Simulation summary

compound, space group, theory, remark, result
monoclinic Bi7SbTe12, Pm, PET-OMAD-S+D3(BJ) (machine-learned potential), -, ΔHf -0.17 eV/atom
tetragonal YBa2Cu3O6, P4/mmm, mBEEF, doubtful, average DOS within approximately ±0.4 eV of the Fermi level 0.325 states/eV per atom